Calculated properties

Q: What does DD-PBE0 on HSE06 geometries give for the (Mn_Ga + B_Ga) complex in GaN (gallium mononitride) (charge -1, spin 5/2, about C1 symmetry, nucleus: Ga with 4 N at 1.91 to 1.96 Å, 3.2 Å from the atom with the most spin) (remark: the isotropic part lacks core polarization)?
A: The gallium-69 contact hyperfine constant is 8.51 MHz and the b(⁶⁹Ga) (axial hf term, A∥ = a + 2b) is 0.61 MHz.